DFT results

According to rev-vdW-DF2, the sublimation 1/2 Au2(C10H17N2)2(s) → AuC10H17N2(g) (C10H17N2 has SMILES CC1(C)CC2CC(C)(C)[N-]C2=N1) (molecular crystal, space group Pbca, 4 formula units per primitive cell) (remark: this method missed its lab check on differences between like compounds; probably too high, as the crystal has no thermal expansion or disorder) has an entropy of sublimation at 298 K and 1 bar of 230 J/(mol K).
At the rev-vdW-DF2 level, the sublimation Ga2(C2H6NO)2(Et)4(s) → Ga2(C2H6NO)2(Et)4(g) (C2H6NO has SMILES NCC[O-]) (molecular crystal, space group P21/c, 2 formula units per primitive cell, hypothetical packing copied from the Al analogue) (remark: this method missed its lab check on differences between like compounds; probably too high, as the crystal has no thermal expansion or disorder) shows an entropy of sublimation at 298 K and 1 bar of 253 J/(mol K).
At the rev-vdW-DF2 level, solid Pb(C14H23)2 (C14H23 has SMILES CC(C)c1cc(C(C)C)c(C(C)C)[cH-]1) (molecular crystal, space group P-1, 1 formula unit per primitive cell) (remark: this method missed its lab check on differences between like compounds; probably too high, as the crystal has no thermal expansion or disorder; a very soft mode may overstate the entropy and pressure) shows an entropy of sublimation at 298 K and 1 bar of 297 J/(mol K).
According to rev-vdW-DF2, the sublimation 1/2 Ba2(C9H19N4)4(s) → BaC18H38N8(g) (C9H19N4 has SMILES CC(=CC(C)=NN(C)C)[N-]N(C)C) (molecular crystal, space group P-1, 1 formula unit per primitive cell) (remark: this method missed its lab check on differences between like compounds; probably too high, as the crystal has no thermal expansion or disorder; a very soft mode may overstate the entropy and pressure) has an entropy of sublimation at 298 K and 1 bar of 318 J/(mol K).
According to rev-vdW-DF2, the process 2 HgI$_{2}$(cr) → Hg$_{2}$I$_{4}$(g) (layered structure, space group P42/nmc, 8 formula units per primitive cell) (remark: this method missed its lab check on differences between like compounds; probably too high, as the crystal has no thermal expansion or disorder) has an entropy of sublimation at 298 K and 1 bar of 214 J/(mol K).
At the rev-vdW-DF2 level, solid Ni(tBu-dad)2 (molecular crystal, space group P21/c) (remark: this method missed its lab check on differences between like compounds; probably too high, as the crystal has no thermal expansion or disorder) shows an entropy of sublimation at 298 K and 1 bar of 225 J/(mol K).